Q: What does LDA give for IrPtNi2Si2 (P4mm)?
A: The DOS near EF (about ±0.2 eV) is 0.396 states/eV per atom.